When the reaction O-H* + SiMe2(C2H4CF3)(NMe2) → O-SiMe2(C2H4CF3)* + HNMe2 (SiMe2(C2H4CF3)(NMe2) = (dimethylamino)dimethyl(3,3,3-trifluoropropyl)silane) on a-SiO2 slab with 4.1 surface OH per nm² (supercell area of 1.45 nm²) is calculated with HSE06-D3(BJ)//r²SCAN+rVV10 (remark: r2SCAN+rVV10 missed its lab check on barriers; one patch of a glass that a learned potential made; the saddle may be that of another motion; the slab has a lower form), the Ea from the adsorbed state is 0.69 eV and the ETS − E(separated reactants) is -0.54 eV.
We ran r²SCAN+rVV10 on the reaction SiMe3(NMe2) → SiMe3* + NMe2* (opening one of the surface's Si-Si bonds; SiMe3(NMe2) = (dimethylamino)trimethylsilane) on H-terminated Si(100)-(2×1), one H per surface dimer atom (supercell area of 1.18 nm²) (remark: this method missed its lab check on barriers) and found that its Ea from the adsorbed state is 2.03 eV and its ETS − E(separated reactants) is 1.59 eV.